r2SCAN+rVV10 predicts that C12H8O2N4 (C2/m) has an electric field gradient (EFG) V<sub>zz</sub> at oxygen nuclei of -18.4 ×10²¹ V/m², an EFG asymmetry parameter η at the O site of 0.21, a magnitude of C<sub>Q</sub>(O) of 11.4 MHz and a highest-frequency O NQR line of 3.39 MHz.